DFT results

Formula  Symmetry  System  Method  Remark  Isotropic ⁴⁷Ti hyperfine coupling a [MHz]  Axial ⁴⁷Ti hyperfine coupling b (A∥ = a + 2b) [MHz]
anatase TiO2  I41/amd  Fe on Ti's site, charge -2, spin 2, about D2d symmetry, nucleus: Ti with 6 O at 1.83 to 2.00 Å, 3.75 Å from the atom with the most spin, mean of 4 alike  HSE06  hardly checked against measurements for such a metal  -0.45  0.18